Compound, System, Method, Remark, Result
"hydroxyl-terminated β-Ga2O3(010), 5.8 terminal OH and 5.8 bridging OH per nm²", "reaction O-GaMe2* + O3 → O-GaMe(OOOMe)* (oxidant's insertion; following O-H* + GaMe3 → O-GaMe2* + CH4; the grafted Ga is bonded to one O and one OH of the surface), A = 1.37 nm² per surface cell", RPBE//r2SCAN+rVV10, not checked against measurements; an electron probably moves on adsorption; the surface has already gained unpaired spins, adsorption energy before reaction (negative if bound) 0.33 eV
H-covered 4H-SiC(0001), "reaction SiH4(g) + H* → SiH3* + H2(g) (exchange with a surface group; the molecule's Si atom gives one of its own H atoms to the leaving group, and takes the surface's) at a surface Si atom, A = 0.98 nm² per surface cell", RPBE//r2SCAN+rVV10, not checked against measurements, "adsorption energy before reaction (negative if bound) 0.06 eV; reaction energy (from the separated reactants to the separated products) 2.18 eV; reaction energy (from the separated reactants to the adsorbed products, before desorption) 2.19 eV; desorption energy of the gaseous product -0.01 eV"
"fluorinated monoclinic HfO2(-111), with 18.3 F per nm²", "ligand transfer F* + GaCl3 → Cl* + GaFCl2, which hands Cl to a top Hf atom (originally bonded to 5 F and 3 O), 1.31 nm² cell", r2SCAN+rVV10, "not checked against measurements; the starting site has a lower form; the surface is metastable, as it has a lower form", adsorption energy before reaction (negative if bound) -1.00 eV
"AlN(10-10), with one NH2 on each top Al and one H on each top N", "reaction N-H* + AlEt3 → N-AlEt2* + C2H6 (first ligand exchange), 0.93 nm² cell", RPBE//r2SCAN+rVV10, not checked against measurements, "adsorption energy before reaction (negative if bound) -0.02 eV; reaction energy (from the separated reactants to the separated products) -1.16 eV; reaction energy (from the separated reactants to the separated products, at the best site found) -1.25 eV; reaction energy (from the separated reactants to the adsorbed products, before desorption) -0.96 eV; desorption energy of the gaseous product -0.20 eV"
clean a-Al2O3, "etch step HF(g) → F (on 1 Al) + H (on 1 O) (HF splitting its H-F bond, starting over Al and O), surface area of 1.11 nm² per cell", RPBE//r2SCAN+rVV10, not checked against measurements; one patch of a glass that a learned potential made, adsorption energy before reaction (negative if bound) -0.47 eV; reaction energy (from the separated reactants to the product) -2.18 eV
Si0.5Ge0.5(100)-2×1 capped with one F per dimer atom, "etch step (*Ge)2(*SiF)GeF + HF(g) → (*Ge)(*SiF)GeF2 + *GeH (HF breaking the Ge-Ge back bond), surface area of 1.22 nm² per cell", ωB97M-V//r2SCAN+rVV10, not checked against measurements; one random arrangement of the alloy, adsorption energy before reaction (negative if bound) -0.56 eV; reaction energy (from the separated reactants to the product) 0.10 eV
"H-saturated Si(100)-(2×1) dimer surface, one H per dimer atom", "reaction Si-H* + ZrCp(NMe2)3 → Si-Zr(C5H5)(NMe2)2* + HNMe2 (ligand exchange on a hydrogen-ended surface), A = 1.18 nm² per surface cell", rev-vdW-DF2//r2SCAN+rVV10, not checked against measurements, "adsorption energy before reaction (negative if bound) -0.65 eV; reaction energy (from the separated reactants to the separated products) -0.22 eV; reaction energy (from the separated reactants to the adsorbed products, before desorption) -0.55 eV; desorption energy of the gaseous product 0.32 eV"
OH-terminated amorphous SiO2 (4.1 OH nm⁻²), "etch step (*O)SiF3 + PF5(g) → *OPF4 + SiF4(g) (PF5 breaking the last Si-O back bond; once the site has reacted with 2 HF), Si center with bond distances of 1.56, 1.57 and 1.57 Å to F and 1.60 Å to O before reaction, 1.60 Å bond cleaved, 1.45 nm² simulation cell", HSE06-D3(BJ)//r2SCAN+rVV10, "not checked against measurements; one patch of a glass that a learned potential made; one site of one small amorphous model; the surface is metastable, as it has a lower form", "adsorption energy before reaction (negative if bound) -0.35 eV; reaction energy (from the separated reactants to the separated products) 0.09 eV; reaction energy (from the separated reactants to the separated products, at the best site found) -0.14 eV; reaction energy (from the separated reactants to the adsorbed products, before desorption) -0.14 eV"
2×2 adatom structure of clean Ge(111), "reaction PH3(g) → PH2* + H* (dissociative adsorption; PH2 goes to the Ge rest atom and H to the Ge adatom) at an adatom and the nearest rest atom (bare Ge and bare Ge), A = 1.66 nm² per surface cell", HSE06-D3(BJ)//r2SCAN+rVV10, not checked against measurements, adsorption energy before reaction (negative if bound) -0.42 eV; reaction energy (from the separated reactants to the product) -1.12 eV
"diamond(111), with one H on each top C atom", "reaction C-H* + MoO2Cl2 → C-MoO2Cl* + HCl (ligand exchange on a hydrogen-ended surface), A = 0.88 nm² per surface cell", HSE06-D3(BJ)//r2SCAN+rVV10, not checked against measurements; its electronic state is in doubt, adsorption energy before reaction (negative if bound) -0.40 eV
otherwise unpassivated GaN(10-10) surface, "reaction NH3(g) + H* → NH2* + H2(g) (exchange with a surface group; the molecule's H atom bonds to the surface group's H atom, and the rest of the molecule stays on the surface) at a surface Ga atom, A = 1.32 nm² per surface cell", RPBE//r2SCAN+rVV10, not checked against measurements, "adsorption energy before reaction (negative if bound) -1.08 eV; reaction energy (from the separated reactants to the separated products) 0.00 eV; reaction energy (from the separated reactants to the adsorbed products, before desorption) 0.05 eV; desorption energy of the gaseous product -0.05 eV"
β-Si3N4(0001) terminated with 6.0 NH2 and 6.0 NH groups per nm², "reaction N-Hf(NMe2)3* + N2H4 → N-Hf(NMe2)2(NHNH2)* + HNMe2 (co-reactant's ligand exchange; following N-H* + Hf(NMe2)4 → N-Hf(NMe2)3* + HNMe2; the grafted Hf is bonded to one NH and one NH2 of the surface), A = 1.50 nm² per surface cell", RPBE//r2SCAN+rVV10, not checked against measurements, "adsorption energy before reaction (negative if bound) -0.26 eV; reaction energy (from the separated reactants to the separated products) -0.20 eV; reaction energy (from the separated reactants to the separated products, at the best site found) -0.40 eV; reaction energy (from the separated reactants to the adsorbed products, before desorption) 0.09 eV; desorption energy of the gaseous product -0.29 eV"
CoO(100) at zero adsorbate coverage, "ligand transfer O* + SF4 → O-SF3* + F*, which hands F to a top Co atom (originally bonded to 5 O), surface area of 1.42 nm² per cell", HSE06-D3(BJ)//r2SCAN+rVV10, not checked against measurements; a surface atom is also pulled from its site, adsorption energy before reaction (negative if bound) -1.87 eV
bare hexagonal La2O3(0001), "reaction Hf(NMe2)4 → Hf(NMe2)3* + NMe2* (dissociative adsorption), A = 1.20 nm² per surface cell", r2SCAN+rVV10, not checked against measurements, "adsorption energy before reaction (negative if bound) -2.66 eV; reaction energy (from the separated reactants to the product) -1.65 eV; reaction energy (from the separated reactants to the product, at the best site found) -1.86 eV"
bare Co(0001), "etch step HF(g) → F (on 3 Co) + H (on 3 Co) (HF breaking its H-F bond), 0.84 nm² cell", rev-vdW-DF2//r2SCAN+rVV10, not checked against measurements, adsorption energy before reaction (negative if bound) -0.15 eV; reaction energy (from the separated reactants to the product) -0.87 eV
"OH- and H-covered GaAs(110), each outermost Ga bearing one OH and each outermost As one H", "reaction O-H* + MoO2Cl2 → O-MoO2Cl* + HCl (first ligand exchange), A = 1.35 nm² per surface cell", ωB97M-V//r2SCAN+rVV10, not checked against measurements, "adsorption energy before reaction (negative if bound) -1.23 eV; reaction energy (from the separated reactants to the separated products) -0.51 eV; reaction energy (from the separated reactants to the separated products, at the best site found) -0.60 eV; reaction energy (from the separated reactants to the adsorbed products, before desorption) -0.72 eV; desorption energy of the gaseous product 0.21 eV"